DFT results

1. Ir1 La1 Si3 (I4mm, tetragonal): DFT-HSE06 density of states within about 0.2 eV of the Fermi energy 0.250 states/eV per atom
2. Al1 In3 N3 Sb1 (Cm, monoclinic): rev-vdW-DF2 density of states within about 0.2 eV of the Fermi energy 0.054 states/eV per atom
3. In2Ga3As3Bi2 (R3m), on the lattice of In2Ga3As3Sb2: TPSS density of states within about 0.2 eV of the Fermi energy 0.103 states/eV per atom
4. Al3 Rh4 W1 (P4/mmm, tetragonal): DFT (LDA) density of states within about 0.2 eV of the Fermi energy 0.338 states/eV per atom